Formula; Symmetry; Case; Functional; Remark; Total spin magnetic moment of the cell [μ_B]; Largest single-site spin moment (m_max) [μ_B]
GaAlN2; R-3m; C substituting for N, 7.14% C; PBEsol; -; 0.925; 0.231
In₃Ga₄AlN₈; #6; C-on-N substitution (site 4 of 8), 12.5% C; PBE; doubtful; 0.268; 0.108
CdHgAsI; #160; neutral Hg-site vacancy, 28-atom cell; WC; doubtful: the moment doesn't fit the electron count, so bands are partly filled on this k-mesh; 1; 0.316
Na2Be2O3; P21/c; Hg substituting for Na, 1 in 8; r²SCAN; -; 1; 0.164